DFT results

bixbyite In2O3 (Ia-3), Au on In's site, charge +1, spin 1/2, on the In site with 6 O at a mean 2.18 Å, about Ci symmetry, nucleus: In with 6 O at 2.12 to 2.27 Å, 3.38 Å from the atom with the most spin, mean of 2 alike
functional: DD-PBE0 on HSE06 geometries
remark: this charge is never the stable one; the sign means little, as η is near 1
indium-115 quadrupole coupling constant eQV_zz/h: 83.6 MHz

IGZO (P2/m), Tc replacing Ga, Ga and Zn ordered in rows, charge +1, spin 3/2, about Cs symmetry, nucleus: In with 6 O at 2.13 to 2.23 Å, 3.66 Å from the atom with the most spin, mean of 2 alike
functional: PBEsol on HSE06 geometries
remark: the sign means little, as η is near 1
indium-115 quadrupole coupling constant eQV_zz/h: 152 MHz